r2SCAN gives gamma-silicon nitride (Fd-3m) (+3.6% shear strain between [001] and [110]) a static dielectric constant of 12.1. Measurements on unstrained Si3N4 (amorphous) find a static permittivity of 7.5 (298 K).
LDA gives sodium tetrachlorozincate (Na2ZnCl4) (Cmmm) a volume of 21.7 Å³/atom.
PET-MAD-S 1.6 (machine-learned potential) gives K2NaAsBr2Cl4 (I4/mmm) a lowest optical phonon at the zone centre (negative if imaginary) of -60.36 cm⁻¹.
HSE06 predicts that ordered Mg0.5Zn0.5S0.75Se0.25 (Cmm2) has a density of 3.325 g/cm³, a mean distance to the nearest neighbour of 2.403 Å, a lattice constant a of 7.916 Å, a lattice constant b of 7.944 Å, a lattice constant c of 5.630 Å and a mean distance from Mg to its 4 nearest neighbours of 2.469 Å.
r2SCAN+rVV10 gives ordered RuRh2In2.5Ga0.5 (I4mm) (+3% uniaxial strain along [110]) a density of states within about 0.4 eV of the Fermi level of 0.390 states/eV per atom, an energy relative to the unstrained cell of 6.606 meV/atom and a uniaxial stress, positive in tension of 4.285 GPa.
LDA gives IrPTe (P2_13) a bulk modulus of 189 GPa.
rev-vdW-DF2 gives SrHg2In2 (I4/mmm) a density of states within about 0.2 eV of the Fermi level of 0.393 states/eV per atom.
r2SCAN+SOC predicts that Cd4N2BrI (R-3m) has a formation energy of 0.01 eV/atom.
MS-PBEl predicts that GaBP2 (P3m1) has a calculated band gap of 0.72 eV.
HSE06 predicts that LaIrCoO6 (P312) has a formation energy of -1.64 eV/atom.
MS-PBEl predicts that SrNiSi (P4/nmm) has a volume of 23.8 Å³/atom.
MACE-MPA-0 (machine-learned potential) predicts that WTi2ZrC4 (R3m) has a bulk modulus of 285 GPa.
r2SCAN predicts that In2GaNAs2 (P3m1) has a density of 5.845 g/cm³, a mean distance to the nearest neighbour of 2.293 Å, a lattice constant a of 3.944 Å, a lattice constant c of 9.770 Å and a mean distance from the Ga site to its first shell of neighbours of 1.941 Å.
PBEsol predicts that MgPb2SnS4 (C2/m) has a lowest optical phonon at the zone centre (negative if imaginary) of 51.49 cm⁻¹.
WC predicts that Sb3GaP4 (P3m1) (on the lattice of In3GaP4) has a density of states within about 0.2 eV of the Fermi level of 0.374 states/eV per atom.
HSE06 predicts that ordered HfCuSiAs0.5P0.5 (P4mm) has a formation energy of -0.69 eV/atom.